- orthorhombic EuMnSbF [#59]: SOGGA11-X net magnetic moment μ 0.0 μB per atom
- trigonal Nb4W5 [#164]: PBEsol B_0 256 GPa
- tetragonal ordered Mg3Al0.5Ga0.5 [#123]: PBEsol lowest optical-branch frequency at the BZ center (negative for an imaginary mode) 102.9 cm⁻¹
- rhombohedral MnHfBr6 [#148]: r²SCAN conduction-band effective mass 1.07 m0
- rhombohedral Zr2CO [#166], at 2 GPa: PBEsol volume per atom 12 Å³/atom
- hexagonal LaPtP [#187]: mBEEF volume per atom 21 Å³/atom
- tetragonal CaAg3Ge [#99], at the lattice parameters of CaPd3Ge: r²SCAN mean nearest-neighbour distance 2.578 Å, average distance from the Ag site to its first coordination shell 2.720 Å
- tetragonal MnIr3 [#123]: PBEsol+SOC (remark: not the ground state) net magnetic moment μ 0.0 μB per atom
- hexagonal W2Nb3C5 [#187]: HSE06 theoretical bandgap energy 0.0 eV
- Nb3Au [Pm-3n]: PBEsol+DMFT maximum dynamically screened moment of a d shell in the paramagnetic state 0.205 μ_B, largest instantaneous d-shell magnetic moment 1.757 μ_B, effective mass enhancement 1.168
- trigonal CaCo2O6 [#162]: HSE06 theoretical bandgap energy 0.0 eV
- tetragonal ordered In0.25Ga0.25Al0.5Sb [#115]: r²SCAN lowest optical-branch frequency at the BZ center (negative for an imaginary mode) 44.61 cm⁻¹, mean κ_lat (T = 300 K) 19.76 W m⁻¹ K⁻¹, lattice thermal conductivity κ_⊥ (normal to c) at 300 K 21.72 W m⁻¹ K⁻¹, average lattice thermal conductivity of the isotopically pure crystal at 300 K 20.00 W m⁻¹ K⁻¹
- orthorhombic ordered Al0.5In0.5Sc [#63], at the lattice parameters of MgSc2In: r²SCAN mean density of states in a window of roughly ±0.2 eV centred on E_F 0.572 states/eV per atom
- orthorhombic Mn2InC2 [#65]: PBEsol (remark: not the ground state) net magnetic moment μ 1.1 μB per atom
- theta-manganese mononitride, uniaxial strain ∥ [110]: +1.5%: HSE06 mean density of states in a window of roughly ±0.4 eV centred on E_F 0.205 states/eV per atom, largest atomic spin magnetic moment 3.740 μ_B, E_strain 1.818 meV per atom, σ_uniaxial (tensile > 0) 3.565 GPa [measured: unstrained MnN (θ, tetragonally distorted rocksalt, I4/mmm): ordered moment 3.3 μB (for Mn, 298 K, neutron powder diffraction)]
- cubic cobalt mononitride [#216], at 9 GPa: rSCAN theoretical bandgap energy 0.0 eV